compound; symmetry; case; theory; remark; result
MnTa2W3; R-3m; at the lattice parameters of Ta2V3Mn; MACE-MPA-0 (machine-learned potential); without LO-TO splitting; top zone-centre optical mode 331 cm⁻¹
Ga2Ru3Zn; P4/mmm; -; r2SCAN; without LO-TO splitting; top zone-centre optical mode 233 cm⁻¹
PtS4Se2Sn2; C2/m; -1% (100) biaxial strain; HSE06+D3(BJ); -; calculated band gap Eg 1.22 eV
Ca2AgAl7; P4mm; -; BLYP; -; formation energy -0.41 eV per atom
Cd2MgO3SZn; Pm; uniaxial strain ∥ [010]: -0.8%; HSE06; -; "cell length a 5.655 Å; lattice parameter b 3.564 Å; lattice parameter c 6.263 Å; crystallographic density Dx 5.192 g/cc; mean nearest-neighbor separation 2.076 Å; minimum distance from Mg to its nearest neighbors 1.989 Å"
CuAg; Pmmn; -; PBEsol; -; cell volume per atom 14.2 Å³ per atom
CsRbLi4BiSb; Pmm2; -; vdW-DF2; without LO-TO splitting; top zone-centre optical mode 364 cm⁻¹
AsFe4Sb; Imma; -; SevenNet-l3i5 (machine-learned potential); doubtful: it relaxed to a cell whose proportions differ from the given one's by over 8%; "highest Gamma-point phonon wavenumber of the calculated cell 269.1 cm⁻¹; mixing enthalpy with respect to P4/nmm Fe2As and P4/nmm Fe2Sb 8.237 meV atom⁻¹"